First-principles data

* titanium tin selenide Ti5Sn3Se (P63/mcm, No. 193): r²SCAN mean interband ε2 from 800 to 2500 nm 36
* barium iridium phosphide BaIrP (Cmce, No. 64): r²SCAN mean interband ε2 from 800 to 2500 nm 12